formula & system & method & remark & Zn 2p3/2 binding energy shift relative to the substrate peak [eV] \\
\hline
fluorinated wurtzite ZnO(10-10) with 11.9 F per nm² & surface Zn atom (bonded to 3 F and O, and to Cl of the adsorbate; 1.4 Å below the adsorbate-free surface's top heavy atom) beside reacted AlCl3 (split into AlCl2 (on F and O) and Cl (on Zn)), surface coverage 0.75 nm⁻² & PBEsol ΔSCF on r2SCAN+rVV10 geometries & its lab check passed, but had no case like this; the surface is metastable, as it has a lower form; other products may be lower & 0.64 \\